DFT results

rev-vdW-DF2 predicts that the band of the Si-C stretch of CH3 bonded to Si (mixed with the rock of CH3 bonded to Si; 2 modes per cell) at the reacting site after the step O-H* + SiMe3(NMe2) → O-SiMe3* + HNMe2 on 4H-SiC(0001), with one OH on each top Si atom (1.0 nm² cell) (remark: an idealized termination; the product may have lower forms) has an intensity-weighted band centre (harmonic) of 658 cm⁻¹.

DFT-PBEsol predicts that the band of the antisymmetric deformation of SiH3 bonded to Si (4 modes per cell) at the reacting site after the step Si2H6(g) → SiH3* + SiH3* (at an adatom and the nearest rest atom (bare Si and bare Si)) on clean Si(111)-2×2 with adatoms (1.5 nm² cell) (remark: the product may have lower forms) has an intensity-weighted band centre (harmonic) of 882 cm⁻¹.